Computed values

Task: estimate the r2SCAN, for the best-conducting or the mean polarisation result for KTl3 (space group P63/mmc).
Answer: lowest plasmon energy for the electric field along the most conductive direction or averaged over directions 9.24 eV

Task: estimate the DFT-r2SCAN result for HgBC4N4 (space group R-3) (remark: without LO-TO splitting).
Answer: highest phonon wavenumber at q = 0 (without LO–TO splitting) 2342 cm^-1

Q: What does DFT-r2SCAN give for K2LiTlF6 (space group Fm-3m)?
A: The E_form is -2.69 eV per atom.

Task: estimate the DFT-r2SCAN result for KNbB2O6 (space group Cm).
Answer: static relative permittivity 13.0

Task: estimate the derived from HSE06 and from r2SCAN's bands fitted to HSE06's (with spin-orbit coupling) result for Bi3Se2S2Cl (space group C2/m).
Answer: calculated SOC-corrected band gap 0.44 eV

Q: What does DFT-r2SCAN give for Y3Th2CoC2 (space group Pmmm)?
A: The highest magnetic moment on any atom is 1.01 Bohr magnetons, the μ_0M_s is 0.03 T, the magnitude of the spin polarisation of the Fermi-level density of states is 2 % and the ferromagnetic stabilization energy relative to the lowest competing magnetic order is 73 meV per magnetic atom.

Task: estimate the DFT-HSE06 result for K2SnTe5 (space group I4/mcm).
Answer: calculated minimum direct band gap 1.06 eV

Q: What does DFT-r2SCAN give for AlAsO3 (aluminum arsenite) (space group Pnma)?
A: The magnetic moment per atom is 0.00 μ_B/atom.

Q: What does r2SCAN+rVV10 give for SnB2O3F2 (space group P31m)?
A: The static relative permittivity is 11.4.

Task: estimate the rev-vdW-DF2 result for LiCa3F6 (space group R-3m).
Answer: ρ 2.67 g/cm3, energy relative to competing phases 64 meV atom⁻¹ and electronic DOS g(E_F) 0.10 per eV per atom

Task: estimate the r2SCAN+rVV10 result for TlAuS (space group Pmma).
Answer: E_form -0.29 eV per atom

Q: What does DFT-PBEsol give for TlTe (space group Fm-3m)?
A: The logarithmic average phonon frequency ω_log is 5.7 meV, the London penetration depth λ_L in the clean limit is 40 nm, the clean-limit coherence length is 336 nm, the relative width of the superconducting gap distribution on the Fermi surface is 50 % and the twice the first moment of the Eliashberg function α²F(ω) is 46 meV².

Q: What does DFT-r2SCAN give for Li6CaAlSi (space group P3m1)?
A: The magnetic moment per atom is 0.00 μ_B/atom.

Task: estimate the DFT-r2SCAN result for Cs2Pd3H2 (space group R-3m).
Answer: atomic volume 23.6 Å³ per atom

Task: estimate the strained cells' levels (r2SCAN, without spin-orbit coupling) result for sphalerite (zinc sulfide) (temperature: 300, bands: hse06, carriers: holes, doping: 19).
Answer: deformation potential constant for holes 2.0 eV

Task: estimate the DFT-r2SCAN result for K3CaIrH6 (space group P312).
Answer: atomic volume 28.4 Å³ per atom

Task: estimate the r2SCAN+rVV10 result for Cu2CdSiSe4 (space group Pmn21).
Answer: E_form -0.46 eV per atom

Task: estimate the PET-OMAD, quasi-harmonic to first order (on a structure that the potential relaxed and DFT didn't) result for Hf3AlN (space group Cmcm).
Answer: MLIP-predicted CLTE at T = 300 K, averaged over the three axes 7.5 10⁻⁶/K, mean linear thermal expansion coefficient from 300 to 1000 K predicted by a machine-learning potential 8.2 10⁻⁶/K, Grüneisen γ (300 K, ML potential) 1.38, axial thermal expansivity along a at T = 300 K using a machine-learned force field 1.1 10⁻⁶/K, linear thermal expansion coefficient along the b axis at 300 K from a machine-learned potential 10.9 10⁻⁶/K and thermal expansion coefficient along the c axis at 300 K from a machine-learned potential 10.5 10⁻⁶/K

Q: What does DFT-HSE06 give for RbLiO (space group P63/mmc)?
A: The calculated minimum direct band gap is 3.83 eV.

Task: estimate the DFT-PBEsol result for Li6NiZn2Si3 (space group Imm2).
Answer: atomic volume 12.5 Å³ per atom

Q: What does G0W0 from r2SCAN (with r2SCAN's spin-orbit coupling added) give for Au2(SO4)3 (space group Cc)?
A: The calculated E_g^dir (G0W0+SOC) is 3.73 eV and the calculated direct QP gap minus fundamental QP gap (G_0W_0, SOC included) is 0.00 eV.

Task: estimate the r2SCAN+D4 result for Bi3SI7 (space group P3m1).
Answer: E_form -0.50 eV per atom

Q: What does DFT-r2SCAN give for Sr3TeO6 (strontium orthotellurate) (space group R-3)?
A: The electronic dielectric constant is 3.39, the frequency of the lowest Γ-point optical mode is 88 cm^-1, the highest Γ-point phonon frequency including LO–TO splitting is 721 cm^-1 and the mean wavenumber of the polar vibrational modes is 143 cm^-1.

Task: estimate the DFT-PBEsol result for TbPO4 (space group I41/amd).
Answer: constant-volume pressure rise per kelvin at 300 K from DFT-PBEsol 1.83 MPa/K and PBEsol thermal expansion anisotropy (spread over the three axes) at 300 K 1.7 10⁻⁶/K